Simulation summary

Au$_{3}$Na$_{2}$ [Immm, No. 71], (100) surface, 7.1 Å thick film
functional: PBE+D3(BJ)
WF: 4.10 eV

Zr$_{2}$CSn MAX phase, (11$\bar{2}$0) surface, 8.4 Å thick film
functional: DFT (LDA)
WF: 3.81 eV

(11-20) trigonal EuZn2P2 surface [P-3m1, #164], 6.0 Å thick
functional: DFT-PBEsol
WF: 3.51 eV

ordered Hf$_{0.5}$Ti$_{0.5}$ [C2, No. 5], (100) surface, 14.4 Å thick film
functional: DFT-PBEsol
WF: 3.74 eV

LiInO [P4/mmm, No. 123], (110) surface, 8.3 Å thick film
functional: DFT-PBE
WF: 3.86 eV

WNbGe$_{2}$Si$_{2}$ [Cm, No. 8], (010) surface, 8.2 Å thick film
functional: rev-vdW-DF2
WF: 4.79 eV

NiCu2 [Fm-3m], (110) surface, 7.5 Å film
functional: DFT (LDA)
WF: 5.17 eV

tantalum nitride [P$\bar{6}$m2, No. 187], (11$\bar{2}$0) surface, 8.7 Å thick film
functional: DFT-r2SCAN
WF: 4.58 eV
expt.: TaN (phase not stated): work function 4.3 eV (film, approximate, gate metal)

rock-salt cadmium oxide, (001) surface, 9.6 Å thick film
functional: DFT-PBE
remark: doubtful
WF: 4.95 eV

titanium monosilicide, (100) film, thickness of about 10 Å, with substitution of the outermost Si by Al
functional: DFT-PBEsol
WF: 3.41 eV

γ′-AlCu$_{3}$, (100) surface, 8.5 Å thick film
functional: DFT-r2SCAN
WF: 4.86 eV

Ti4CN3 [R-3m], (11-20) surface, 7.5 Å film
functional: DFT (LDA)
WF: 3.68 eV

Sn$_{2}$VSc [Pmn2$_{1}$, No. 31], (100) surface, 4.2 Å thick film
functional: DFT-PBEsol
WF: 4.32 eV

ordered FeTe$_{0.5}$Se$_{0.5}$ [R$\bar{3}$m, No. 166], (11$\bar{2}$0) surface, 3.6 Å thick film
functional: RPBE
remark: doubtful
WF: 4.07 eV

CoCu [R-3m], (11-20) surface, 4.9 Å film
functional: DFT-PBEsol
WF: 4.53 eV

fcc indium, (311) surface, 9.7 Å thick film
functional: DFT-PBE
WF: 3.90 eV
expt.: In (I4/mmm): work function 4.1 eV

ordered In$_{0.5}$Ga$_{0.5}$Bi [P$\bar{4}$m2, No. 115], (001) surface, 14.3 Å thick film
functional: PBE+D3(BJ)
WF: 4.29 eV

PbGe$_{5}$ [C2/m, No. 12], (110) surface, 8.0 Å thick film
functional: RPBE+D3
WF: 4.20 eV

orthorhombic TiNiSi [Pnma], (001) surface, 3.5 Å film
functional: DFT-PBE
WF: 3.85 eV

Pt2Mo-type Ni$_{2}$V [Immm, No. 71], (100) surface, 3.7 Å thick film
functional: rev-vdW-DF2
WF: 4.75 eV

omega-titanium, (0001) surface, 12.1 Å thick film
functional: DFT-PBE
WF: 3.33 eV
expt.: Ti (hcp, P63/mmc): work function 4.45 eV ((0001) face)

ordered Zr$_{0.8}$Ti$_{0.2}$C [C2/m, No. 12], (100) surface, 4.7 Å thick film
functional: DFT-r2SCAN
WF: 3.77 eV

1T-PtSe2 [P-3m1], sheet, 4 layers
functional: DFT (LDA)
WF: 5.09 eV

SnHfSe$_{4}$, sheet
functional: RPBE
WF: 5.88 eV

ordered Sc$_{0.8}$In$_{0.2}$N [C2/m, No. 12], (100) surface, 13.8 Å thick film
functional: DFT-PBEsol
WF: 3.46 eV

NbTa$_{2}$C$_{2}$Si [I4mm, No. 107], (110) surface, 6.6 Å thick film
functional: DFT-PBE
WF: 4.35 eV

Al$_{3}$Ir [P6$_{3}$/mmc, No. 194], (11$\bar{2}$0) surface, 4.3 Å thick film
functional: DFT-PBE
WF: 4.58 eV

NiBaS$_{2}$ [P4/nmm, No. 129], (100) surface, 4.3 Å thick film
functional: DFT-PBEsol
WF: 4.02 eV

Al$_{2}$CuNi [Imm2, No. 44], (100) surface, 6.9 Å thick film
functional: DFT-PBEsol
WF: 4.38 eV

Ta5MoC6 [C2/m], (100) surface, 9.4 Å film
functional: DFT-r2SCAN
WF: 4.19 eV

CuCoSi$_{2}$ [Pmn2$_{1}$, No. 31], (010) surface, 10.4 Å thick film
functional: DFT-PBE
WF: 4.70 eV

tantalum disulfide, sheet
functional: DFT-r2SCAN
WF: 5.19 eV